Zr2CrZn (#123), (110) surface plane, slab thickness = 4.6 Å; PBEsol+DMFT; computed band gap 0.00 eV
BaAg2HfSe4 (I222); TASK; computed band gap 1.74 eV
InGa3Se4Te4 (#1); DFT-PBEsol; computed band gap 0.53 eV
Cu4Zn3Al2 (#164), (10-10) surface plane, slab thickness = 10.8 Å; DFT (LDA); computed band gap 0.00 eV
In3AlAs4 (#156); DFT-HSE06; computed band gap 0.82 eV
CdZn4O5 (#82); DFT-HSE06; computed band gap 1.95 eV
Ta3Cr, (110) thin film, about 9 Å thick, with manganese in place of the outermost chromium; DFT-HSE06; computed band gap 0.00 eV
Ba2GaSn6 (Fm-3m), (110) surface, 7.2 Å film; DFT-r2SCAN; computed band gap 0.00 eV